Within DFT-r2SCAN, Li2RhH4 (space group I4/mmm) is found to have a 4d orbital population per Rh atom (occupied states) of 8.5, a centre of gravity of the occupied Rh 4d states with respect to the Fermi energy of -3.39 eV, a 1s orbital population per H atom (occupied states) of 1.3 and a centre of gravity of the occupied H 1s states with respect to the Fermi energy of -5.58 eV. In2PtY (space group No. 63) was studied in DFT-r2SCAN, where its 4d orbital population per Y atom (occupied states) equals 2.0, its centre of gravity of the occupied Y 4d states with respect to the Fermi energy equals -2.43 eV, its 5d orbital population per Pt atom (occupied states) equals 9.0, its centre of gravity of the occupied Pt 5d states with respect to the Fermi energy equals -3.50 eV, its 5s orbital population per In atom (occupied states) equals 1.1 and its centre of gravity of the occupied In 5s states with respect to the Fermi energy equals -6.17 eV. Within DFT-r2SCAN, NbRuV2 (space group No. 225) is found to have a 4d orbital population per Nb atom (occupied states) of 4.5, a centre of gravity of the occupied Nb 4d states with respect to the Fermi energy of -2.12 eV, a 3d orbital population per V atom (occupied states) of 3.8, a centre of gravity of the occupied V 3d states with respect to the Fermi energy of -1.84 eV, a 4d orbital population per Ru atom (occupied states) of 7.2 and a centre of gravity of the occupied Ru 4d states with respect to the Fermi energy of -3.08 eV. CoPdPt (space group No. 63) was studied in DFT-r2SCAN, where its 3d orbital population per Co atom (occupied states) equals 7.6, its centre of gravity of the occupied Co 3d states with respect to the Fermi energy equals -3.15 eV, its 4d orbital population per Pd atom (occupied states) equals 9.3, its centre of gravity of the occupied Pd 4d states with respect to the Fermi energy equals -2.76 eV, its 5d orbital population per Pt atom (occupied states) equals 9.0 and its centre of gravity of the occupied Pt 5d states with respect to the Fermi energy equals -3.61 eV.